Simulation summary

Q: What does DFT (PBE) give for the (010) monoclinic ZnMgO<sub>2</sub> surface (No. 8) (film thickness 5.0 Å)?
A: The electron affinity is 3.53 eV.

Task: estimate the DFT (PBEsol) result for InAl3O6 (R3) (remark: doubtful).
Answer: hole mass (harmonic mean over directions) 2.141 m_e

Task: estimate the DFT (r2SCAN) result for triclinic SnGe<sub>2</sub>S<sub>2</sub>O<sub>4</sub> (No. 1) (remark: doubtful).
Answer: energy of mixing from SnGe2O6 and SnGe2S6 in the C2 structure 7.568 meV/atom

Task: estimate the DFT (PBE) result for SnSiO4 (P21).
Answer: lattice constant a 7.593 Å, lattice constant b 7.587 Å, lattice constant c 7.598 Å and β of the conventional cell 90.05 °

Task: estimate the DFT-LDA result for a neutral P vacancy defect in cubic B<sub>4</sub>PN<sub>3</sub> (No. 215) (64-atom simulation cell) (remark: doubtful).
Answer: net spin moment of the cell 0.192 μB and largest spin moment on one atom 0.016 μB

Q: What does DFT (PBEsol) give for tetragonal Zn<sub>4</sub>Ni<sub>3</sub>Cu (No. 139) (with +1.6% equibiaxial strain applied parallel to (001))?
A: The lattice constant a is 5.351 Å.

Q: What does hybrid DFT (HSE06) give for the (100) tetragonal B<sub>2</sub>Te<sub>5</sub> surface (No. 87) (film thickness 11.5 Å)?
A: The computed band gap is 1.22 eV.

Task: estimate the DFT (PBE) result for monoclinic W<sub>2</sub>AgYO<sub>8</sub> (No. 12) (remark: doubtful: it includes the strain energy of another functional's geometry).
Answer: formation energy -2.23 eV per atom

Task: estimate the PBE+D3(BJ) result for a free-standing 2D crystal of monoclinic NbTaS<sub>4</sub> (No. 8) (1L).
Answer: formation energy -1.06 eV per atom

Task: estimate the PET-OMAD-S (machine-learned potential) result for B substituting for Zn in CdZnSe2 (P-4m2) (1 in 8).
Answer: substitution energy 2.36 eV

Q: What does r2SCAN+rVV10 give for oP10-FeB<sub>4</sub>?
A: The density of states within about 0.2 eV of the Fermi level is 0.346 states/eV per atom.

Task: estimate the DFT (PBEsol) result for neutral Sb on the Al site in orthorhombic AlInSb<sub>2</sub> (No. 31) (32-atom supercell, referenced to the pure elements).
Answer: formation energy 1.42 eV